Calculated properties

Task: estimate the PBEsol result for GeMnSr in P4/nmm.
Answer: softest optical mode frequency at q = 0 (negative if unstable) 82.75 cm^-1